DFT results

Q: What does transition-state theory on HSE06-D3(BJ)//r2SCAN+rVV10 with a ωB97M-V cluster correction give for the etch step (*Si)2(*SiH)Si(NH2) + HF(g) + H2O(g) → (*Si)(*SiH)SiF(NH2) + *SiH + H2O(g) (HF breaking the Si-Si back bond, with H2O as the proton's relay) on Si(100)-(2×1), with one NH2 and one H on each dimer, and every NH2 on the same side of the row (1.18 nm² cell) (remark: r2SCAN+rVV10 missed its lab check on barriers)?
A: The log10 of the rate constant of crossing the barrier in s⁻¹ (from the adsorbed state, 25 °C) is -23.8, the log10 of the rate constant of crossing the barrier in s⁻¹ (from the adsorbed state, 250 °C) is -8.4 and the log10 of the rate constant of crossing the barrier in s⁻¹ (from the adsorbed state, 600 °C) is -0.2.